Q: What does r2SCAN, from the elastic constants give for half-Heusler TiPtGe (F-43m)?
A: The polycrystalline longitudinal sound velocity is 5.08 km/s, the polycrystalline shear wave velocity vs is 2.60 km/s and the elastic Debye temperature is 331 K.

Q: What does PBEsol, from the elastic constants give for rock salt ZrC (Fm-3m)?
A: The polycrystalline longitudinal sound velocity is 8.30 km/s, the polycrystalline shear wave velocity vs is 5.03 km/s and the elastic Debye temperature is 708 K.
In the lab, ZrC (Fm-3m) shows a longitudinal speed of sound of 8.24 km/s (298 K) and a Debye temperature of 700 K (from elastic constants, per gram-atom basis, average or preferred value).

Task: estimate the PBEsol, from the elastic constants result for Pd2PbSn3 (R3m).
Answer: polycrystalline longitudinal sound velocity 3.48 km/s, polycrystalline shear wave velocity vs 1.47 km/s and elastic Debye temperature 174 K

Task: estimate the r2SCAN+rVV10, from the elastic constants result for PbSnMo2S6 (Pc).
Answer: polycrystalline longitudinal sound velocity 3.57 km/s, polycrystalline shear wave velocity vs 1.86 km/s and elastic Debye temperature 185 K